Computed values

Q: What does rev-vdW-DF2 on r²SCAN+rVV10 geometries give for the reaction Si-O + H2S → Si-SH + H-O of one molecule with one Si-O bond in organosilicate glass (SiCOH) with CH3/Si = 1 (Si22C22O33H66 model) (scissile bond 1.65 Å, one site picked for low product energy, Si reaction center bound to 3 O and 1 C, departing O bound to 2 Si at 128° from the scissile bond) (remark: not checked against measurements; the glass is a bond-switching model)?
A: The energy of the molecule beside the bond before it reacts (relative to the free gas and the empty glass) is -0.17 eV.

Q: What does r²SCAN+rVV10 give for the reaction Si-C + HCl → Si-Cl + H-C of one molecule with one Si-C bond in amorphous SiOCN with 11% H (modelled as Si40O40N18C10H14) (at one 1.88 Å bond picked as typical, with the attacked Si bonded to 2 O and 2 C, and the leaving C to 2 H and 2 Si at angles of 106°, 107° and 120° to the bond) (remark: not checked against measurements; the glass is a bond-switching model)?
A: The energy of the molecule beside the bond before it reacts (relative to the free gas and the empty glass) is -0.47 eV.

Q: What does rev-vdW-DF2 on r²SCAN+rVV10 geometries give for the reaction Si-C + CH3OH → Si-OCH3 + H-C of one molecule with one Si-C bond in amorphous SiBCN with 8 at.% H (Si28B24N54C8H10 model) (scission of a representative 1.9 Å bond, with 3 N and 1 C around the attacked silicon and 2 B and 2 Si around the leaving carbon, whose other bonds lie 99°, 107° and 119° from it) (remark: not checked against measurements; the glass is a bond-switching model; other bonds change too; this glass's gap and easiest reactions may be those of defects)?
A: The energy of the molecule beside the bond before it reacts (relative to the free gas and the empty glass) is -1.08 eV.

Task: estimate the r²SCAN on r²SCAN+rVV10 geometries result for the reaction Si-O + HBr → Si-Br + H-O of one molecule with one Si-O bond in B- and P-doped silica glass with B:P:Si = 3:2:14 (simulated as Si28B6P4O75) (one typical bond, r = 1.63 Å, θ(Si–O–Si) = 141°, nearest neighbors of attacked Si: 4 O, of leaving O: 2 Si) (remark: not checked against measurements; the glass is a bond-switching model).
Answer: energy of the molecule beside the bond before it reacts (relative to the free gas and the empty glass) 0.25 eV

Task: estimate the r²SCAN+rVV10 result for the reaction Si-H + HBr → Si-Br + H2 of one molecule with one Si-H bond in a-SiC:H (42 at.% H, Si40C44H60) (for one typical Si–H bond of length 1.49 Å, with Si bound to 2 H and 2 C and the departing H bound to 1 Si) (remark: not checked against measurements; the glass is a bond-switching model).
Answer: energy of the molecule beside the bond before it reacts (relative to the free gas and the empty glass) 0.40 eV

Task: estimate the rev-vdW-DF2 on r²SCAN+rVV10 geometries result for the reaction Ge-Se + NH3 → Ge-NH2 + H-Se of one molecule with one Ge-Se bond in GeSe glass (one site picked for a low-lying product, d(Ge–Se) = 2.51 Å, ∠Ge–Se–Ge = 101°, attacked Ge bound to 3 Se, leaving Se to 2 Ge) (remark: not checked against measurements; a learned potential made the glass).
Answer: energy of the molecule beside the bond before it reacts (relative to the free gas and the empty glass) 0.38 eV

Q: What does r²SCAN+rVV10 give for the reaction P-O + HBr → P-Br + H-O of one molecule with one P-O bond in phosphosilicate glass with one P to eight Si (modelled as Si32P4O74) (at one 1.6 Å bond picked for a low transition state, with the attacked P bonded to 4 O, and the leaving O to 2 P at an angle of 133° to the bond) (remark: not checked against measurements; the glass is a bond-switching model)?
A: The energy of the molecule beside the bond before it reacts (relative to the free gas and the empty glass) is -0.10 eV.